First-principles data

According to PBE, MgMo4Al (C2/m) has an electronic DOS in a window of about ±0.2 eV centered on the Fermi energy of 0.784 states/eV per atom.

According to LDA, BiNbTe4 (P-6m2) (with the lattice vectors of BiVTe4) has an electronic DOS in a window of about ±0.2 eV centered on the Fermi energy of 0.819 states/eV per atom.